Q: What does r2SCAN+D3(BJ) give for the (11-20) face of ordered Mg₀.₂Cd₀.₈Se (R3m) (slab thickness = 6.5 Å)?
A: The VBM depth below vacuum is 5.99 eV.

Task: estimate the optB88-vdW result for Ge₃SeS₅ (C2) (remark: doubtful: it includes the strain energy of another functional's geometry).
Answer: formation energy per atom -0.36 eV atom⁻¹